Computed values

Ag2SiSSe2 (space group Cmc2_1) / PET-OMAD-S (machine-learned potential) / incompressibility 54 GPa
CaLa2Cu3 (space group P4/mmm) / PET-OMat-S (machine-learned potential) / incompressibility 45 GPa
Pb4CdSe2STe2 (space group Cm) / SevenNet-0 (machine-learned potential) / incompressibility 43 GPa
Mg2HgZnS4 (space group I-42m) / SOGGA / incompressibility 64 GPa